When Sr$_{\mathrm{Hf}}$-W$_{\mathrm{Hf}}$ in monoclinic hafnium oxide (charge -2, spin 1, about C1 symmetry, nucleus: Hf with 7 O at 1.95 to 2.35 Å, 3.43 Å from the atom with the most spin) is calculated with HSE06 (remark: hardly checked against measurements for such a metal; the isotropic part lacks core polarization), the ¹⁷⁷Hf principal hyperfine coupling constant (smallest in magnitude) is 3.73 MHz, the intermediate-magnitude principal value of the ¹⁷⁷Hf hyperfine tensor is 4.33 MHz and the principal component of A(¹⁷⁷Hf) with the largest absolute value is 5.44 MHz.
When Al$_{\mathrm{Ge}}$-Hf$_{\mathrm{Ge}}$ in α-quartz germanium dioxide in P3$_1$21, No. 152 (charge 0, spin 1/2, about C1 symmetry, nucleus: Hf with 4 O at 1.91 to 2.03 Å, part of the defect, 2.03 Å from the atom with the most spin) is calculated with HSE06 (remark: HSE06, which gave the structure, may spread the hole too far; the isotropic part lacks core polarization), the ¹⁷⁷Hf principal hyperfine coupling constant (smallest in magnitude) is -14.2 MHz, the intermediate-magnitude principal value of the ¹⁷⁷Hf hyperfine tensor is -27.0 MHz and the principal component of A(¹⁷⁷Hf) with the largest absolute value is -28.1 MHz.